Q: What does r²SCAN+U give for monoclinic NiSeO4·H2O (C2/c)?
A: The spin polarisation of the current along its most favourable direction is 0.0 %, the maximal altermagnetic spin-splitting energy is 0.00 eV, the mean altermagnetic spin-splitting energy ⟨ΔE⟩ is 0.000 eV and the E(lowest non-altermagnetic order) − E(lowest altermagnetic order) is -3.3 meV per magnetic atom.

Task: estimate the HSE06 with spin-orbit coupling result for cubic AgLiNaSb (F-43m).
Answer: calculated band gap E_g 0.3 eV

Q: What does DFT-HSE06 give for rhombohedral ordered Rb0.5Na0.5NO3 (R3m)?
A: The calculated band gap E_g is 4.8 eV.

Task: estimate the rev-vdW-DF2 result for La2GeI2 (P-3m1).
Answer: formation energy -1.3 eV atom⁻¹

Q: What does r²SCAN+D4 give for rhombohedral GePH6Cl (R3m)?
A: The formation energy is -0.1 eV atom⁻¹.

Q: What does DFT-HSE06 give for orthorhombic YbSbO4 (Cmmm)?
A: The cell volume per atom is 13 Å3/atom.

Task: estimate the DFT-r2SCAN result for orthorhombic Al2NiY6 (Immm).
Answer: ρ 4.48 g/cc, decomposition energy ΔE_d (compound minus competing phases) 18 meV/atom, energy of cohesion 4.37 eV atom⁻¹ and N(E_F) 0.66 per eV per atom

Task: estimate the DFT-PBE result for orthorhombic Os3Ni3W2 (Pmn21).
Answer: formation energy -0.1 eV atom⁻¹